DFT results

Compound	System	Method	Remark	Si 2p3/2 core ionization energy (relative to the vacuum level of the surface with no adsorbate, calibrated using one experimental peak) [eV]	Si 2p3/2 relative binding energy (substrate line set to zero) [eV]	Initial-state contribution to the Si 2p3/2 core-level shift relative to the substrate peak [eV]	Final-state relaxation term in BE(Si 2p3/2) − BE(substrate Si 2p3/2) [eV]
pristine (0001) facet of β-phase Si3N4	surface Si atom (bonded to 3 N, and to O of the adsorbate; 0.2 Å below the adsorbate-free surface's top heavy atom) beside reacted AlMe2(OiPr) (split into Al (on N), 2 × CH3 (on Si) and C3H7O (on Si)), at a coverage of 0.67/nm²	r2SCAN ΔSCF on r2SCAN+rVV10 geometries	its lab check passed, but had no case like this; the surface is metastable, as it has a lower form; other products may be lower	107.55	0.74	0.61	0.13